Crystal	System	Theory	Remark	Result
bare C54-phase TiSi2(001)	surface Ti atom (bonded to 8 Si, and to Cl and Ta of the adsorbate; level with the adsorbate-free surface's top heavy atom; one of 2 alike) beside reacted TaCl5 (split into Cl4Ta (on Si and Ti) and Cl (on Ti)), coverage 0.64 per nm²	PBEsol ΔSCF on r2SCAN+rVV10 geometries	its lab check passed, but had no case like this; the thin slab distorts; the surface is metastable, as it has a lower form; its calibration, in a metal, may not carry over; other products may be lower	Ti 2p3/2 binding energy (referenced to the Fermi level, calibrated to one measured line) 453.96 eV
H-terminated Si(001)-(2×1)	reaction Si3H8(g) + H* → SiH3* + Si2H6(g) (exchange with a surface group; the molecule's Si atom gives one of its own H atoms to the leaving group, and takes the surface's) at a surface Ge atom next to Ge, 2.36 nm² cell	transition-state theory on RPBE//r2SCAN+rVV10	not checked against measurements	base-10 logarithm of the per-site rate (s⁻¹, per free site) of barrier crossing from the gas at 1 Torr and 400 °C -13.9; base-10 logarithm of the per-site rate (s⁻¹, per free site) of barrier crossing from the gas at 1 Torr and 600 °C -10.3; base-10 logarithm of the per-site rate (s⁻¹, per free site) of barrier crossing from the gas at 1 Torr and 800 °C -8.0; base-10 logarithm of the per-site rate (s⁻¹, per free site) of barrier crossing from the gas at 1 Torr and 1000 °C -6.4